We ran mTASK on ordered Hf0.75Ti0.25Fe2 (R3m) (remark: doubtful) and found that its electronic DOS in a window of about ±0.4 eV centered on the Fermi energy is 0.460 states/eV per atom, its spin polarisation in the vicinity of the Fermi level is -6.35 % and its largest local magnetic moment (spin contribution) is 2.516 μB.

We ran r2SCAN meta-GGA on Ag4 Mn1 Sn1 (R3m) and found that its electronic DOS in a window of about ±0.4 eV centered on the Fermi energy is 0.250 states/eV per atom and its largest local magnetic moment (spin contribution) is 4.691 μB.

We ran OFR2 on Cu5 Ni4 Sn3 (P3m1) (+1% biaxial strain in the (11-20) plane) and found that its electronic DOS in a window of about ±0.4 eV centered on the Fermi energy is 0.479 states/eV per atom.

We ran rVV10 on Se5 Sn1 Te3 W3 (P3m1) (on the lattice of VW3Se5Te3) and found that its electronic DOS in a window of about ±0.4 eV centered on the Fermi energy is 0.518 states/eV per atom.

We ran GGA-PBEsol on SbNi8CuSn2 (P3m1) and found that its electronic DOS in a window of about ±0.4 eV centered on the Fermi energy is 0.717 states/eV per atom.

When Bi1 Pd5 (Cmme) (+1.5% uniaxial strain along [100]) is calculated with HSE06 hybrid DFT, the electronic DOS in a window of about ±0.4 eV centered on the Fermi energy is 0.407 states/eV per atom, the strain energy is 1.096 meV per atom and the uniaxial stress (+ tensile, − compressive) is 1.422 GPa.

When B8 Cr1 W1 (Pmn21) (at 8 GPa) is calculated with SG4, the electronic DOS in a window of about ±0.4 eV centered on the Fermi energy is 0.115 states/eV per atom.

When Ge6PbTe8 (R-3) is calculated with rev-vdW-DF2, the electronic DOS in a window of about ±0.4 eV centered on the Fermi energy is 0.394 states/eV per atom.

We ran r2SCAN meta-GGA on O9 V4 (Pnma) (+1.5% uniaxial strain along [010]) (remark: doubtful: the average over energy may be far from the value at the Fermi level itself, and can even change the other way) and found that its electronic DOS in a window of about ±0.4 eV centered on the Fermi energy is 0.182 states/eV per atom.

We ran DFT-LDA on Hf1 Sc1 Zn4 (P63mc) and found that its electronic DOS in a window of about ±0.4 eV centered on the Fermi energy is 0.915 states/eV per atom.

When ZrCoSi (Pnma) (+2.4% biaxial strain in the (010) plane) is calculated with HSE06 hybrid DFT, the electronic DOS in a window of about ±0.4 eV centered on the Fermi energy is 0.469 states/eV per atom, the strain energy is 16.45 meV per atom and the ⟨σ∥⟩ (tension positive) is 7.264 GPa.

We ran GGA-PBEsol on Ga1 Mn1 Mo4 Se8 (F-43m) and found that its electronic DOS in a window of about ±0.4 eV centered on the Fermi energy is 0.455 states/eV per atom, its spin polarisation in the vicinity of the Fermi level is -74.63 % and its largest local magnetic moment (spin contribution) is 2.743 μB.

We ran HISS on MnRu4Pb3 (I4/mmm) and found that its electronic DOS in a window of about ±0.4 eV centered on the Fermi energy is 0.306 states/eV per atom and its largest local magnetic moment (spin contribution) is 4.460 μB.

When Ga1 P5 (C2/c) (at 6 GPa) is calculated with rev-vdW-DF2, the electronic DOS in a window of about ±0.4 eV centered on the Fermi energy is 0.260 states/eV per atom.

We ran vdW-DF3-opt1 on As1 Ge1 Ru2 Sr1 (Fmm2) (Fmm2 order) and found that its electronic DOS in a window of about ±0.4 eV centered on the Fermi energy is 0.477 states/eV per atom.

We ran r2SCAN meta-GGA on Zn2SbV3O8 (R-3m) (remark: not the ground state) and found that its electronic DOS in a window of about ±0.4 eV centered on the Fermi energy is 0.311 states/eV per atom, its spin polarisation in the vicinity of the Fermi level is 80.49 % and its largest local magnetic moment (spin contribution) is 1.794 μB.